First-principles data

ZnSc2La (space group P4/mmm) by MS-PBEl (remark: doubtful) → mean Fermi velocity 2.768 10⁵ m/s
LaNi2Ge (space group R-3m) by vdW-DF2 → mean Fermi velocity 4.083 10⁵ m/s
InTi (space group P21/m) by HSE06 (remark: doubtful) → mean Fermi velocity 3.554 10⁵ m/s
L12 TiPt3 (space group Pm-3m) by r²SCAN → mean Fermi velocity 2.656 10⁵ m/s
AgY (space group P63/mmc) by HSE06 (remark: doubtful) → mean Fermi velocity 4.705 10⁵ m/s
CoLuC2 (space group Amm2), +2.25% shear deformation between [001] and [010] by PBEsol (remark: doubtful) → mean Fermi velocity 2.514 10⁵ m/s
Sn2AsTe (space group R-3m) by PBEsol (remark: doubtful) → mean Fermi velocity 7.049 10⁵ m/s
IrRu3 (space group Pmm2) by MS2 (remark: doubtful) → mean Fermi velocity 5.517 10⁵ m/s
Sn2CuIn (space group P4/mmm) by SCAN (remark: doubtful) → mean Fermi velocity 10.63 10⁵ m/s
AuPd3 (space group Cmmm) by HSE06 (remark: doubtful) → mean Fermi velocity 3.567 10⁵ m/s
InAg2Sr (space group F-43m) by r²SCAN (remark: doubtful) → mean Fermi velocity 6.376 10⁵ m/s
InSc2Mg (space group Pmmm) by MS2 (remark: doubtful) → mean Fermi velocity 2.471 10⁵ m/s
AuSc2Ga (space group Fm-3m) by r2SCAN-L (remark: doubtful) → mean Fermi velocity 3.437 10⁵ m/s
MoGeO2 (space group R-3m), under uniaxial strain of -1% in the [11-20] direction by LDA → mean Fermi velocity 6.213 10⁵ m/s
MgSrBa2 (space group P4/mmm), with the lattice vectors of Ba2SrZn by r²SCAN (remark: doubtful) → mean Fermi velocity 2.486 10⁵ m/s
CuIrBa2 (space group R3m), -0.75% biaxial strain parallel to (0001) by r²SCAN (remark: doubtful) → mean Fermi velocity 2.728 10⁵ m/s
Y2TeSe (space group R3m), -0.75% uniaxial strain along [11-20] by BEEF-vdW (remark: doubtful) → mean Fermi velocity 2.836 10⁵ m/s
CaZn2In (space group Fm-3m) by PBEsol (remark: doubtful) → mean Fermi velocity 10.30 10⁵ m/s
InGe (space group Fd-3m) by LDA (remark: doubtful) → mean Fermi velocity 10.59 10⁵ m/s
ordered Ba0.75Sr0.25 (space group P-6m2) by LDA (remark: doubtful) → mean Fermi velocity 2.160 10⁵ m/s
InAg3 (space group P-6m2) by PBEsol (remark: doubtful) → mean Fermi velocity 11.19 10⁵ m/s
BaCu3 (space group R-3m) by HSEsol (remark: doubtful) → mean Fermi velocity 5.808 10⁵ m/s
MgRh2In (space group Fm-3m) by PBEsol+D3(BJ)-ATM (remark: doubtful) → mean Fermi velocity 7.074 10⁵ m/s
Zn2LiRu (space group Fm-3m) by r2SCAN+SOC (remark: doubtful) → mean Fermi velocity 5.095 10⁵ m/s
Rh2MoMg (space group P4/mmm) by v2-sregTM (remark: doubtful) → mean Fermi velocity 4.920 10⁵ m/s
GaAuMgSr (space group R3m) by PBEsol (remark: doubtful) → mean Fermi velocity 4.824 10⁵ m/s
Hf2TaN (space group Cmmm), on the lattice of Hf2ZrN by r²SCAN (remark: doubtful) → mean Fermi velocity 3.926 10⁵ m/s
TiSi (space group P4/mmm) by HSE06 → mean Fermi velocity 6.649 10⁵ m/s
AuTiZr2 (space group P4/mmm), with the lattice vectors of Zr2TiCu by SOGGA (remark: doubtful) → mean Fermi velocity 2.747 10⁵ m/s
GaZn2Au (space group R3m) by HSE06 (remark: doubtful) → mean Fermi velocity 13.19 10⁵ m/s
ZnAg (space group P4/nmm) by WC (remark: doubtful) → mean Fermi velocity 11.34 10⁵ m/s
NbHfC2 (space group R-3m), +2% biaxial strain parallel to (11-20) by LDA → mean Fermi velocity 6.241 10⁵ m/s, energy relative to the unstrained cell 17.91 meV/atom, mean in-plane stress, positive in tension 12.13 GPa